Simulation summary

Calculations on FeNi<sub>2</sub>Te<sub>4</sub> (C2/m, monoclinic) with r2SCAN+rVV10 yield a DOS within ~0.2 eV of E<sub>F</sub> of 0.704 states/eV per atom.
With DFT-PBEsol, we obtain for LaNi<sub>2</sub>P<sub>2</sub> (I4/mmm, tetragonal) (at p = 7.5 GPa) a DOS within ~0.2 eV of E<sub>F</sub> of 0.354 states/eV per atom, a direction-averaged Drude plasma frequency of 4.137 eV, an ab-plane unscreened plasma frequency of 3.914 eV, an intraband plasma frequency ω<sub>p</sub> (E ∥ c) of 4.551 eV, a bulk resistivity × MFP, directional mean of 14.66 10⁻¹⁶ Ω m² and a basal-plane ρλ of 16.38 10⁻¹⁶ Ω m².
With DFT-PBEsol, we obtain for Cd<sub>3</sub>SeTe<sub>2</sub> (P-3m1, trigonal) a DOS within ~0.2 eV of E<sub>F</sub> of 0.392 states/eV per atom.
Calculations on Rh<sub>2</sub>SnTi (I4/mmm, tetragonal) with DFT-r2SCAN yield a DOS within ~0.2 eV of E<sub>F</sub> of 0.503 states/eV per atom, an average Fermi velocity of 2.482 10⁵ m/s, a modulus of rigidity (Hill average) of 79.17 GPa, a Hill-averaged Young's modulus of 210.1 GPa, a single-crystal elastic constant C11 of 265.9 GPa and a single-crystal elastic constant C12 of 169.0 GPa.
With WC, we obtain for ZrTi2Ru3 (P4/mmm) a DOS within ~0.2 eV of E<sub>F</sub> of 0.281 states/eV per atom.
Calculations on Zr2NbCo2 (Immm) (+2.4% biaxial strain in the (001) plane) with rVV10 yield a DOS within ~0.2 eV of E<sub>F</sub> of 0.897 states/eV per atom.
Calculations on CTi<sub>3</sub> (Cmcm, orthorhombic) with optB86b-vdW yield a DOS within ~0.2 eV of E<sub>F</sub> of 0.924 states/eV per atom.
With AM05, we obtain for L12 Ag<sub>3</sub>In a DOS within ~0.2 eV of E<sub>F</sub> of 0.295 states/eV per atom and an average Fermi velocity of 12.24 10⁵ m/s.
With OFR2, we obtain for MgZrPdAl (F-43m) (on the lattice of MgZrPdZn) a DOS within ~0.2 eV of E<sub>F</sub> of 0.430 states/eV per atom and an average Fermi velocity of 5.089 10⁵ m/s.
With GAM, we obtain for EuGe2-type barium disilicide (remark: doubtful) a DOS within ~0.2 eV of E<sub>F</sub> of 0.517 states/eV per atom, an average Fermi velocity of 5.705 10⁵ m/s, a direction-averaged Drude plasma frequency of 4.912 eV, an ab-plane unscreened plasma frequency of 5.555 eV, an intraband plasma frequency ω<sub>p</sub> (E ∥ c) of 3.270 eV and a bulk resistivity × MFP, directional mean of 13.92 10⁻¹⁶ Ω m².
With DFT-PBEsol, we obtain for Ba<sub>2</sub>ScSr (P4mm, tetragonal) a DOS within ~0.2 eV of E<sub>F</sub> of 1.430 states/eV per atom, a modulus of rigidity (Hill average) of 9.26 GPa, a Hill-averaged Young's modulus of 22.70 GPa, a direction-averaged Drude plasma frequency of 2.022 eV, an ab-plane unscreened plasma frequency of 2.028 eV and an intraband plasma frequency ω<sub>p</sub> (E ∥ c) of 2.011 eV.
Calculations on Cd<sub>3</sub>Se<sub>2</sub>Sn<sub>2</sub>Te<sub>3</sub> (R3m, rhombohedral) (cell parameters taken from Sn<sub>2</sub>Ge<sub>3</sub>Se<sub>2</sub>Te<sub>3</sub>) with optB88-vdW yield a DOS within ~0.2 eV of E<sub>F</sub> of 0.194 states/eV per atom.
With DFT-PBEsol, we obtain for Sr2ZnIn3 (Cm) a DOS within ~0.2 eV of E<sub>F</sub> of 0.354 states/eV per atom, a modulus of rigidity (Hill average) of 28.23 GPa, a Hill-averaged Young's modulus of 69.04 GPa, a direction-averaged Drude plasma frequency of 3.341 eV, a bulk resistivity × MFP, directional mean of 26.30 10⁻¹⁶ Ω m² and a ν<sub>H</sub> of 0.223.
With PBEsol+SOC, we obtain for Ca<sub>4</sub>GaP (P4/mmm, tetragonal) a DOS within ~0.2 eV of E<sub>F</sub> of 0.530 states/eV per atom.
With DFT (LDA), we obtain for tungsten diphosphide (WP<sub>2</sub>) (C2/m, monoclinic) a DOS within ~0.2 eV of E<sub>F</sub> of 0.294 states/eV per atom.
With MS-PBEl, we obtain for PrIrPt (Imma) a DOS within ~0.2 eV of E<sub>F</sub> of 0.990 states/eV per atom, a spin polarization P close to the Fermi level of 37.39 % and a largest local magnetic moment (spin contribution) of 1.978 Bohr magnetons.